compound & symmetry & system & functional & remark & result & measured \\
\hline
RbCu2Br3 & Cmcm & - & HSE & - & unit-cell parameter a 10.11 Å; b-axis lattice constant 13.18 Å; lattice parameter c 5.405 Å & - \\
Zr$_{4}$PdAg & P4/mmm & - & r²SCAN & - & unit-cell parameter a 3.303 Å; lattice parameter c 11.37 Å; D$_{calc}$ 7.753 g/cm3; avg. NN distance r$_{NN}$ 2.957 Å; shortest interatomic contact 2.897 Å & - \\
Ag$_{2}$In$_{2}$S$_{3}$Se & C2 & $\mathrm{Te_{S}}$ (site 1 of 2), 1 in every 12 substituted & r²SCAN & - & unit-cell parameter a 13.02 Å; b-axis lattice constant 5.937 Å; lattice parameter c 6.054 Å; mean dopant-site bond length (CN = 4) 2.775 Å; lattice volume change on a per-atom basis 2.034 % & - \\
Hf$_{2}$NbSb & P4/mmm & $\mathrm{Ta_{Nb}}$, x_Ta = 25% & r²SCAN & - & unit-cell parameter a 3.631 Å; lattice parameter c 6.245 Å; mean dopant-site bond length (CN = 10) 3.017 Å; lattice volume change on a per-atom basis -0.163 % & - \\
HfFeIrGa & F-43m & Pd substituting for Ir, 1 in 8 & r²SCAN & - & unit-cell parameter a 6.153 Å; mean dopant-site bond length (CN = 8) 2.671 Å; lattice volume change on a per-atom basis 0.196 % & - \\
V$_{6}$WO$_{12}$ & R$\bar{3}$ & - & r²SCAN & - & unit-cell parameter a 8.934 Å; lattice parameter c 8.299 Å & - \\
AuCu2InSn4 & P-3m1 & - & r²SCAN & - & unit-cell parameter a 4.353 Å; lattice parameter c 10.74 Å & - \\
Ba2LaRuO6 & P-1 & Hf substituting for La, 1 in 4 & r²SCAN & not the ground state & unit-cell parameter a 5.999 Å; b-axis lattice constant 5.978 Å; lattice parameter c 5.997 Å; mean dopant-site bond length (CN = 6) 2.118 Å; lattice volume change on a per-atom basis -3.011 % & - \\
Ba3SrMg8 & P3m1 & K substituting for Ba (next to 3 Ba, 12 Mg and 1 Sr), 1 in 9 & r²SCAN & - & unit-cell parameter a 6.608 Å; lattice parameter c 10.57 Å; mean dopant-site bond length (CN = 16) 3.914 Å; lattice volume change on a per-atom basis -0.018 % & - \\
WIr$_{8}$ & I4/mmm & - & r²SCAN & - & unit-cell parameter a 8.190 Å; lattice parameter c 3.850 Å; D$_{calc}$ 22.14 g/cm3; avg. NN distance r$_{NN}$ 2.690 Å; shortest interatomic contact 2.661 Å & - \\
CoFe & Pm$\bar{3}$m & - & GGA-PBEsol & - & unit-cell parameter a 2.797 Å; D$_{calc}$ 8.707 g/cm3; avg. NN distance r$_{NN}$ 2.423 Å; shortest interatomic contact 2.423 Å & a = 2.86 Å (wairauite), density = 8.23 g/cm³ (wairauite, calculated from X-ray cell) \\
MgHgZn$_{2}$Te$_{4}$ & R3m & $\mathrm{Al_{Zn}}$ (site 2 of 2), 1 in every 8 substituted & r²SCAN & - & unit-cell parameter a 4.491 Å; lattice parameter c 43.93 Å; mean dopant-site bond length (CN = 4) 2.701 Å; lattice volume change on a per-atom basis 1.445 % & - \\
IrAl$_{3}$ & P6$_{3}$/mmc & $\mathrm{Sn_{Ir}}$, x_Sn = 25% & GGA-PBEsol & - & unit-cell parameter a 4.254 Å; lattice parameter c 8.603 Å; mean dopant-site bond length (CN = 11) 3.202 Å; lattice volume change on a per-atom basis 10.49 % & - \\
CaCuO2 & Cmcm & - & r²SCAN & - & unit-cell parameter a 3.310 Å; b-axis lattice constant 15.69 Å; lattice parameter c 3.839 Å; D$_{calc}$ 4.519 g/cm3; avg. NN distance r$_{NN}$ 1.995 Å; shortest interatomic contact 1.891 Å & - \\
Y$_{8}$GaP$_{3}$Se$_{4}$ & R$\bar{3}$m & $\mathrm{Cl_{Se}}$ (site 2 of 2), 1 in every 8 substituted & r²SCAN & - & unit-cell parameter a 8.105 Å; lattice parameter c 20.13 Å; mean dopant-site bond length (CN = 6) 3.014 Å; lattice volume change on a per-atom basis -0.192 % & - \\
wolframite-type NiMoO$_{4}$ & - & - & r²SCAN & not the ground state & unit-cell parameter a 4.571 Å; b-axis lattice constant 5.667 Å; lattice parameter c 4.858 Å; β (conventional cell) 90.89 deg & - \\
BaAg$_{2}$ZnF$_{8}$ & P$\bar{1}$ & - & r²SCAN & - & unit-cell parameter a 4.598 Å; b-axis lattice constant 5.236 Å; lattice parameter c 7.688 Å & - \\
PdNb$_{2}$S$_{6}$ & C2/m & - & r²SCAN+rVV10 & - & unit-cell parameter a 11.89 Å; b-axis lattice constant 3.278 Å; lattice parameter c 9.973 Å & - \\
ZrNb$_{2}$Mo & P4/mmm & - & r²SCAN & - & unit-cell parameter a 3.250 Å; lattice parameter c 7.015 Å; D$_{calc}$ 8.358 g/cm3; avg. NN distance r$_{NN}$ 2.833 Å; shortest interatomic contact 2.771 Å & - \\
CaAg$_{6}$In$_{6}$ & C2/m & $\mathrm{Cd_{Ag}}$ (site 1 of 2), 1 in every 12 substituted & r²SCAN & - & unit-cell parameter a 11.41 Å; b-axis lattice constant 9.724 Å; lattice parameter c 5.772 Å; mean dopant-site bond length (CN = 10) 2.996 Å; lattice volume change on a per-atom basis 0.989 % & - \\
IrRhAl$_{4}$ & C2/m & - & r²SCAN & - & unit-cell parameter a 8.583 Å; b-axis lattice constant 3.558 Å; lattice parameter c 5.836 Å; D$_{calc}$ 7.985 g/cm3; avg. NN distance r$_{NN}$ 2.618 Å; β (conventional cell) 109.8 deg & - \\
chalcopyrite ZnSiAs$_{2}$ & - & $\mathrm{Bi_{As}}$, 1 in every 16 substituted & r²SCAN & - & unit-cell parameter a 5.652 Å; lattice parameter c 10.99 Å; mean dopant-site bond length (CN = 4) 2.616 Å; lattice volume change on a per-atom basis 2.265 % & - \\
ZrCl & - & sheet & r²SCAN & - & unit-cell parameter a 3.350 Å; out-of-plane distance between the outermost atoms 6.098 Å & - \\
MgCdZn$_{2}$Te$_{4}$ & Amm2 & $\mathrm{Cu_{Zn}}$, 1 in every 8 substituted & r²SCAN & - & unit-cell parameter a 4.402 Å; b-axis lattice constant 8.880 Å; lattice parameter c 12.77 Å; mean dopant-site bond length (CN = 4) 2.600 Å; lattice volume change on a per-atom basis -0.825 % & - \\